DFT results

Q: What does DFT (r2SCAN) give for HfNi<sub>2</sub>Si<sub>3</sub> [#115]?
A: The mean density of states in a window of roughly ±0.2 eV centred on E<sub>F</sub> is 0.297 states/eV per atom.

Task: estimate the DFT (r2SCAN) result for Ta<sub>2</sub>Nb<sub>7</sub> [#12] (+1% biaxial strain in the (100) plane).
Answer: mean density of states in a window of roughly ±0.2 eV centred on E<sub>F</sub> 1.394 states/eV per atom, energy relative to the unstrained structure 1.481 meV/atom and mean in-plane stress (negative in compression) 1.096 GPa